| crystal | symmetry | theory | cell volume per atom [A^3/atom] |
|---|---|---|---|
| CoAl5(BO3)6 | P21/c | r2SCAN | 8 |
| CsSrInS$_{3}$ | Cmcm | vdW-DF3-opt2 | 31 |
| YCoNiSi$_{2}$ | I-4m2 | PBEsol | 14 |
| Hf$_{2}$Ti$_{3}$NbN$_{6}$ | P4/mmm | r2SCAN | 11 |